DFT results

Within MACE-MPA-0 (machine-learned potential), Co9 Fe2 Pd1 (No. 156) (uniaxial strain ε = +2% along [0001]) is found to have a volume of 12 Å³ per atom.
Ag2 K2 S4 Ti1 (No. 21) (ordering with C222 symmetry, 100% of pairs unlike) was studied in HSE, where its theoretical band gap equals 2.5 eV.
ordered Hg0.5Zn0.5Te (No. 186) was studied in GGA-PBEsol, where its bulk modulus equals 45 GPa.
Within GGA-PBEsol, Cd1 Mg2 S2 Se1 (No. 160) is found to have a theoretical band gap of 1.5 eV.
Within r²SCAN, As1 Hg1 Sb1 (No. 156) is found to have a volume of 27 Å³ per atom.
Ba1 Ir1 Pb1 (No. 129) (under 6 GPa pressure) was studied in GGA-PBEsol, where its density of states within about 0.2 eV of the Fermi level equals 0.680 states/eV per atom.
Within PBEsol+DMFT, In2PdAu3Sn3 (P3m1) is found to have a largest lasting moment of a d shell in the paramagnet of 0.010 μB, a largest instantaneous moment of a d shell of 0.627 μB and a mass enhancement of the quasiparticles of 1.004.
Ni1 Se4 Y5 (No. 87) (ε_biax = +1.6% in the (001) plane) was studied in MACE-MPA-0 (machine-learned potential), where its energy relative to the unstrained cell equals 5.373 meV/atom and its mean in-plane stress, positive in tension equals 2.102 GPa.
Within rVV10, At2 Pb1 (No. 166) is found to have an energy of formation of -0.7 eV per atom.
Fe1 Mn2 Nb1 (No. 123) was studied in HSE (remark: doubtful: it includes the strain energy of another functional's geometry), where its energy of formation equals 0.6 eV per atom.
Co1 Mn1 S4 V1 (No. 8) (parallel spin alignment) was studied in GGA-PBEsol, where its net moment equals 0.2 μB per atom.
Within r²SCAN, ordered Sr2Sn0.75Ge0.25P2 (No. 1) is found to have a mean electron mass of 0.66 electron masses.
Within SevenNet-l3i5 (machine-learned potential), Cu1 Ni4 Sb3 Sr2 (No. 115) is found to have an energy of formation of -0.5 eV per atom.
C1 Si4 (No. 44) (biaxially strained by +4.5% in the (001) plane, cell otherwise fixed) was studied in r²SCAN, where its energy relative to the unstrained cell equals 52.88 meV/atom and its mean in-plane stress, positive in tension equals 11.05 GPa.
Within mTASK, Mg8SnSi3O16 (Pm) is found to have a mean electron mass of 0.86 electron masses.
Within rigid-ion Morse (force field), ordered Ba0.5Ca0.5TiO3 (No. 38) (biaxially strained by +3% in the (010) plane, cell otherwise fixed) (remark: doubtful) is found to have an energy relative to the unstrained cell of 25.37 meV/atom and a mean in-plane stress, positive in tension of 10.40 GPa.